Simulation summary

With r2SCAN with HSE06 band edges, we obtain for Fe_{i} in ordered Ga0.75Al0.25P (P-43m) (an ordered alloy) (remark: a lower state may be missing; less sure for a partly filled d or f shell) a (2+/+) CTL above the VBM of 0.45 eV, a (2+/+) CTL below the CBM of 1.84 eV, a (+/0) CTL above the VBM of 1.43 eV and a (+/0) CTL below the CBM of 0.86 eV. Calculations on interstitial H in amorphous In-W oxide (In:W = 14:1) (156-atom sample no. 5, Fermi level at the conduction band minimum, against ½H2) with DD-PBE0 (remark: a learned potential made the glass; the activation energy is too high, to judge by measurements on In-Ga-Zn oxides) yield a formation energy of the most stable site plus percolation barrier for migration, charge +1 of 0.11 eV. With HSE06 on r2SCAN geometries, we obtain for a Zn atom (bonded to 4 O; 2.98 Å from the defect) at an O vacancy (charge +2; the missing O was bonded to 1 In and 3 Zn; nearest metals Zn at 1.9 Å, Zn at 2.3 Å, In at 2.3 Å, Zn at 2.6 Å and Zn at 2.9 Å) in amorphous In-Zn oxide (In:Zn = 1:2) (remark: such values missed their lab check; a learned potential made the glass) a QCC C_Q for Zn-67 of -18.6 MHz. Calculations on an O atom (bonded to 1 In and 2 Ga; 3.18 Å from the defect) at an O vacancy (charge +2; the missing O was bonded to 1 In and 2 Ga; nearest metals Ga at 1.8 Å, Ga at 2.3 Å, In at 2.5 Å, In at 3.1 Å and In at 3.4 Å) in amorphous In-Ga-O with In:Ga = 1:1 with HSE06 on r2SCAN geometries (remark: such values missed their lab check; a learned potential made the glass) yield a ¹⁷O quadrupolar coupling constant C_Q of -4.81 MHz. With LAK on r2SCAN geometries, we obtain for the P-4m2 phase of InAlP2 with magnesium substituted for 6.25% of its indium atoms (6.8×10²⁰ dopants per cm³) (ordered alloy, periodic array of neutral dopants, at the undoped r2SCAN lattice, no spin-orbit coupling) (remark: not checked against measurements) a Fermi velocity relative to that of the undoped band, corrected for supercell zone folding of 0.95, a spectral weight retained by the unfolded band at EF of 95 %, a Mg contribution to the band at the Fermi level of 0.6 % and a host band weight on the substitution site before doping (at the Fermi surface) of 1.1 %. Calculations on an ordered alloy with tungsten at a site fraction x = 1/8 on the titanium sublattice of TiN (titanium nitride) (Fm-3m) (neutral Ti7WN8 cell of symmetry Fm-3m, in tension along [100], other stresses relaxed) with GGA-PBEsol yield a true tensile stress at 13.6% strain of 35.2 GPa, a true tensile stress at 15% strain of 35.1 GPa and a true tensile stress at 17.5% strain of 34.0 GPa. Calculations on an O vacancy near the interface of amorphous Al2O3 on SnO(001) (2.7 Å into the amorphous Al2O3 from interface 1, total charge +1, reaction: H in the O vacancy → the vacancy + H on a nearby anion) with HSE06+D3(BJ) (remark: one path at one site in one model; an end point may not be fully relaxed; the products have a lower arrangement; not checked against measurements) yield an activation energy of the reverse reaction of 0.09 eV and a ΔE_rxn of 2.12 eV. With RPBE, we obtain for a single Au adatom at an A step (with a square microfacet) of Ir(111) an adatom energy at the step bottom relative to the terrace of -0.617 eV. With r2SCAN+rVV10, we obtain for a shorted capacitor of wurtzite Ga0.67Sc0.33N (0001) between CoAl(110) electrodes (8 cation planes thick, ordered alloy with zigzag chains of the rarer cation, CsCl-type CoAl strained to fit the film, abrupt single-domain model, at the interface that the polarization points away from) (remark: not checked against measurements; the electrode is strained by up to 6.6%) an areal density of Sc(film)–Al(electrode) contacts of 7.0 per nm², a smallest interatomic separation between film-side Sc and electrode-side Al of 2.72 Å, an average Sc(film)–Al(electrode) contact distance of 3.07 Å, an areal density of Ga(film)–Al(electrode) contacts of 4.7 per nm², a smallest interatomic separation between film-side Ga and electrode-side Al of 2.76 Å and an average Ga(film)–Al(electrode) contact distance of 2.76 Å. With one-shot HSE06 on r2SCAN+rVV10 orbitals and geometries, we obtain for a freestanding ZrO2 membrane with (010) faces and 6 cation layers, derived from the polar oIII polymorph (Pca2_1) (polar axis c, 2×1 cell, bare, doped with 2 Y for Zr and 1 O vacancy per 54 Å² cell, dopants in the middle layers) (remark: not checked against measurements; the doped film is only metastable; includes a rearrangement of a face) a doping reaction energy (reactant: bixbyite Y2O3, by-product: monoclinic ZrO2) of -0.182 eV per Y. Calculations on migration of the Ge interstitial in WSi2 (tungsten disilicide) (I4/mmm) with PBEsol on r2SCAN geometries (remark: not checked against measurements; may not be converged with the cell's size) yield a dissolution energy of Ge at the rate-limiting saddle point (reference: bulk germanium) of 9.03 eV. With PBEsol on rescaled r2SCAN geometries, we obtain for an unsupported (100) film with a thickness of 1.1 nm, made of CoSi (cobalt monosilicide) (P213) (20 atomic layers, both faces Co/Si-terminated and cut 0.87 Å above the next Co/Si layer, with 5.2 N atoms/nm² adsorbed in an ordered layer on the top face, 300 K, current along the more conductive in-plane <100> axis) (remark: not checked against measurements; functionals differ widely on its moments) a conductance per unit width in the ballistic limit of 3.55 G₀/nm, a ballistic conductance normalised to cross-sectional area of 0.251 ×10¹⁵ S/m², a Sharvin conductance per unit area relative to the bulk value of 3.32, a conductivity relative to bulk at the same constant relaxation time of 2.33, a majority-spin fraction of the ballistic conductance of 54 % and a ballistic conductance ratio G/G_clean (same crystallographic direction) of 0.707.